DFT results

formula  space group  system  theory  remark  result  experimental value
ordered Ge$_{0.25}$Si$_{0.75}$  R3m  -1.5% (0001) biaxial strain  DFT-PBE  -  cell volume per atom 20.8 Å3/atom  -
W2S3Se  P-3m1  +2.4% biaxial strain in the (0001) plane, other dimensions held  GFN1-xTB (tight binding)  -  lowest optical phonon frequency at Γ (imaginary shown as negative) 14.04 cm⁻¹  -
SnAl$_2$BaO$_6$  R32  -  DFT-PBE  doubtful: it includes the strain energy of another functional's geometry  formation enthalpy -2.24 eV per atom  -
ordered Ge$_{0.25}$Si$_{0.75}$O$_2$  C2  +1.6% biaxial strain parallel to (001), zero out-of-plane strain  rigid-ion Morse (force field)  -  E(ε) − E(0) 1.048 meV atom⁻¹; average in-plane stress (tensile positive) 0.694 GPa  -
ZnPdSrGe$_2$  I-4m2  +3% uniaxial deformation along [100]  DFT-PBEsol  -  D(E) averaged from about 0.2 eV below to about 0.2 eV above E$_F$ 0.329 states/eV per atom; E(ε) − E(0) 6.538 meV atom⁻¹; uniaxial tensile stress (negative in compression) 3.416 GPa  -
3C-gallium phosphide  -  -  DFT-PBE  -  static dielectric constant κ 12.9  static permittivity 11.1 (cubic)
3C-silicon carbide  F-43m  -  r²SCANh  -  calculated VBM–CBM gap 2.30 eV  band gap 2.39 eV (3C)
WSTe  Pm  -1% uniaxial strain along [010]  r²SCAN+D3(BJ)  -  a 5.918 angstrom; unit cell dimension b 3.299 angstrom; cell length c 13.63 angstrom; ρ 8.575 g/cm3; average nearest-neighbor distance ⟨d$_{NN}$⟩ 2.533 angstrom; minimum distance from W to its nearest neighbors 2.397 angstrom  -